DFT results

Cd5HgS3Te3 [Cm] by r2SCAN => formation energy per atom -0.57 eV atom⁻¹
BiGaSO6 [P312] by PBEsol (remark: doubtful: two programs disagree under PBEsol) => formation energy per atom -1.34 eV atom⁻¹
Rb2AuBi [Cmcm] by PBEsol => formation energy per atom -0.38 eV atom⁻¹
SbAuF6 [Fm-3m] by SevenNet-l3i5 (machine-learned potential) => formation energy per atom -1.84 eV atom⁻¹
Y2Ag2MgGa2 [P1], P1 site ordering by r2SCAN => formation energy per atom -0.39 eV atom⁻¹
Cu7Fe [I4/mmm] by BEEF-vdW (remark: doubtful: it includes the strain energy of another functional's geometry) => formation energy per atom 0.13 eV atom⁻¹
Ba2Mg4InSn3 [P-4m2] by PBEsol => formation energy per atom -0.50 eV atom⁻¹
TiAu6Zn [P4/mmm] by LDA => formation energy per atom -0.15 eV atom⁻¹
NbSnTe4 [C2/m] by r2SCAN+rVV10 (remark: doubtful: it includes the strain energy of another functional's geometry) => formation energy per atom -0.31 eV atom⁻¹
BaSrSeTe [R3m] by PBEsol => formation energy per atom -1.88 eV atom⁻¹
Al4GaSb5 [I-4] by LDA => formation energy per atom -0.15 eV atom⁻¹
Ba3Bi2O7 [I4/mmm] by SCAN+rVV10 (remark: doubtful: it includes the strain energy of another functional's geometry) => formation energy per atom -2.17 eV atom⁻¹